{"compound": "InCuLa(101̄0) surface", "space_group": "P6̄2m", "system": "19.3 Å film", "method": "MACE-MPA-0 (machine-learned potential)", "surface formation energy [J/m^2]": 0.89}